Formula	System	Method	Remark	Result
non-crystalline In–Ga–Zn oxide with [In]:[Ga]:[Zn] = 1:3:6	21 Ga atoms, melt-quench model no. 8, without defects	HSE06 on r2SCAN geometries	such values missed their lab check; a learned potential made the glass	⁷¹Ga C_Q magnitude averaged over all sites 14.6 MHz; mean absolute ⁷¹Ga C_Q of the 20 GaO4 sites 14.4 MHz
Ga$_2$O$_3$ in the amorphous phase	72 Ga atoms, melt-quench model no. 5, without defects	HSE06 on r2SCAN geometries	such values missed their lab check; a learned potential made the glass	⁷¹Ga C_Q magnitude averaged over all sites 17.4 MHz; mean absolute ⁷¹Ga C_Q of the 39 GaO4 sites 19.1 MHz; mean absolute ⁷¹Ga C_Q of the 28 GaO5 sites 15.8 MHz; mean absolute ⁷¹Ga C_Q of the 5 GaO6 sites 12.5 MHz
non-crystalline In–Ga–Zn oxide with [In]:[Ga]:[Zn] = 1:1:4	12 Ga atoms, melt-quench model no. 6, without defects	HSE06 on r2SCAN geometries	such values missed their lab check; a learned potential made the glass	⁷¹Ga C_Q magnitude averaged over all sites 15.1 MHz; mean absolute ⁷¹Ga C_Q of the 9 GaO4 sites 15.4 MHz; mean absolute ⁷¹Ga C_Q of the 3 GaO5 sites 14.4 MHz
amorphous In-Ga oxide (In:Ga = 3:1)	18 Ga atoms, defect-free, quenched sample 7	HSE06 on r2SCAN geometries	such values missed their lab check; a learned potential made the glass	⁷¹Ga C_Q magnitude averaged over all sites 16.8 MHz; mean absolute ⁷¹Ga C_Q of the 10 GaO4 sites 14.9 MHz; mean absolute ⁷¹Ga C_Q of the 6 GaO5 sites 21.1 MHz